V4O2H7F in P1, no. 1 by vdW-DF2 -> largest spin moment on one atom 1.890 μB